Pt3Se2S6 (P1, triclinic) by PBEsol → electronic density of states near the Fermi level (within about 0.4 eV) 0.437 states/eV per atom, Hill-averaged shear modulus GH 38.46 GPa, Hill Young's modulus EH 99.54 GPa, highest Γ-point phonon frequency of the simulation cell 345.2 cm⁻¹, isotropic Poisson ratio (VRH) 0.294, longitudinal wave speed cL in a polycrystal 4.090 km/s
GeSe2 (P-3m1, trigonal) by LDA (remark: doubtful) → electronic density of states near the Fermi level (within about 0.4 eV) 0.353 states/eV per atom
AuIn (P4/nmm, tetragonal) by PBEsol → electronic density of states near the Fermi level (within about 0.4 eV) 0.288 states/eV per atom
Pt4Pd4MgCd (C2/m, monoclinic) by LAK → electronic density of states near the Fermi level (within about 0.4 eV) 0.898 states/eV per atom
Ta2Nb3VAsP5 (Cm) by r²SCAN → electronic density of states near the Fermi level (within about 0.4 eV) 0.265 states/eV per atom, E_mix (ref. Ta2Nb4AsP5 and Ta2V4AsP5, both Cm) 15.49 meV/atom
Hf10ZnCd (I4/mmm) by vdW-DF3-opt1 → electronic density of states near the Fermi level (within about 0.4 eV) 1.104 states/eV per atom
NiAgO2 (P2/m, monoclinic) by LDA → electronic density of states near the Fermi level (within about 0.4 eV) 0.478 states/eV per atom
Sc3RuPt2 (C2/m) by PBEsol (remark: doubtful: the cells may differ in a second way, such as a distortion that only some of them made, so their differences needn't come from the stated change) → electronic density of states near the Fermi level (within about 0.4 eV) 0.531 states/eV per atom
Ta5V (P4/mmm) by rev-vdW-DF2 → electronic density of states near the Fermi level (within about 0.4 eV) 1.412 states/eV per atom
Cs4Mg2Pb2As3P (Fmm2, orthorhombic), on the lattice of Cs4Mg2Cd2As3P by HSE06 → electronic density of states near the Fermi level (within about 0.4 eV) 0.141 states/eV per atom
Sr2Ir (Fm-3m) by LAK → electronic density of states near the Fermi level (within about 0.4 eV) 0.669 states/eV per atom
BaSrCuO2Se (I4/mmm, tetragonal), +1.5% biaxial strain in the (001) plane by HSE06 → electronic density of states near the Fermi level (within about 0.4 eV) 0.261 states/eV per atom, strain energy 5.369 meV/atom, half-trace of the in-plane stress tensor (compression negative) 2.906 GPa